Calculated properties

Calculations on neutral antisite zinc on the palladium sublattice (Zn_Pd) (13-fold site) in Zn4AgPd5 (P4/mmm, #123) (40-atom cell, from the pure elements) with r2SCAN yield a ΔE_f of 0.56 eV.

Calculations on neutral antisite copper on the silver sublattice (Cu_Ag) in InCuAgY (F-43m, #216) (32-atom cell, from the pure elements) with r²SCAN+D3(BJ)-ATM yield a ΔE_f of 0.03 eV.